First-principles data

When an unbroken Si–O bond near the interface of HfO2/SiO2 on (110) silicon (1.0 Å into the amorphous SiO2 from interface 1, the upper (110) face of Si against SiO2, total charge 0, reaction: among the atoms of Si-O + H2, a step that breaks H-H and forms O-H and Si-H) is calculated with RPBE (remark: one path at one site in one model; may include a change elsewhere in the stack; the reactants have a lower arrangement; not checked against measurements), the reaction energy (final less initial state) is 0.72 eV.
When the oxygen vacancy near the interface between nitrided SiO2 and the polar faces of 4H-SiC (2.3 Å into the amorphous SiO2 from interface 1, the Si face, (0001), of 4H-SiC against nitrided SiO2, total charge 0, reaction: among the atoms of Si-Si + HF, a step that breaks Si-Si and F-H and forms Si-H, Si-H and Si-F) is calculated with r2SCAN+rVV10 (remark: one path at one site in one model; not checked against measurements), the reaction energy (final less initial state) is 0.18 eV.
When a Ga dangling bond (backed by two As and one O) near the interface of Al2O3 on cation-terminated In0.5Ga0.5As(001) (0.5 Å into the In0.5Ga0.5As from interface 2, the lower cation-terminated (001) face of In0.5Ga0.5As against Al2O3, total charge 0, reaction: among the atoms of Ga-H + HCl, a step that breaks Ga-H, Al-O, Al-O and O-H and forms Ga-Cl, In-Cl and H-H) is calculated with DFT-HSE06 (remark: one path at one site in one model; an end point may not be fully relaxed; the start differs between HSE06 and r2SCAN; not checked against measurements), the reaction energy (final less initial state) is -0.65 eV.